DFT results

1. Tl4BaI6 [No. 123]: r2SCAN+rVV10 calculated direct gap E_g^dir 2.28 eV
2. SrAs2O6 [No. 162]: HSE06 calculated direct gap E_g^dir 6.00 eV, volumetric mass density 4.96 g cm⁻³, energy relative to competing phases -80 meV/atom
3. BaSeS [P-1]: r2SCAN+rVV10 calculated direct gap E_g^dir 1.42 eV
4. In2Te2S [No. 9]: HSE06 calculated direct gap E_g^dir 1.97 eV, bandgap calculated with spin–orbit coupling (SOC) 1.79 eV